First-principles data

Within HSE, the (110) ScPtAgIn surface in No. 216 (7.0 Å film) (remark: doubtful: it includes the strain energy of another functional's geometry) is found to have a surface energy σ of 1.11 J m⁻².